DFT results

Nb5Pt2 (I4/mmm) by r²SCAN -> bulk modulus 199 GPa
KScHfTiO6 (F-43m) by r²SCAN -> E_f -2.98 eV/atom
MgHfBi (P4/nmm, tetragonal) by PBEsol -> elastic tensor component C33 137.8 GPa, elastic tensor component C44 24.82 GPa, ν_H 0.283, aggregate compressional wave velocity V_P 3.478 km/s, transverse sound velocity v_t of the polycrystalline aggregate 1.913 km/s, elastic Debye temperature θ_D 222.0 K
AgAlS2 (silver aluminum sulfide) (Pna2_1, orthorhombic), under uniaxial strain of -1.5% in the [001] direction by r²SCAN -> electron band mass 0.24 m0
p-chloranil (C6Cl4O2), at 3 GPa by rVV10 -> hole effective mass m_h* harmonically averaged over directions 1.599 m0
LaYbH2O4 (Pm, monoclinic), biaxially strained by -2.4% in the (100) plane, cell otherwise fixed by PBEsol (remark: 4f levels left out) -> median photon energy hν for optical transitions 9.739 eV, elastic strain energy 11.58 meV atom⁻¹, average in-plane normal stress (+ tensile, − compressive) -6.625 GPa
GeSi4C2 (R3m), +0.5% biaxial strain in the (0001) plane by PBEsol -> V/N 14.2 A^3/atom
Sr4SnS5 (I4/m, tetragonal) by PBEsol -> hole effective mass m_h* harmonically averaged over directions 0.357 m0
InGa6Sb5As2 (R3m), +1.5% biaxial strain in the (0001) plane by r²SCAN -> V/N 28.6 A^3/atom
Ir5Pd (Pm, monoclinic), at 4 GPa by PBEsol+DMFT -> long-time d-shell moment in the paramagnet (maximum over sites) 0.052 Bohr magnetons, maximum instantaneous local moment of a d shell 0.820 Bohr magnetons, quasiparticle mass enhancement 1.013
La2NiFeSi4 (Amm2, orthorhombic) by r²SCAN -> DOS within ~0.2 eV of E_F 0.513 states/eV per atom, spin polarization near the Fermi level -10.22 %, maximum local spin moment 2.084 Bohr magnetons
BaBiCuTe3 (Cmcm, orthorhombic) by HLE16 -> electron band mass 0.21 m0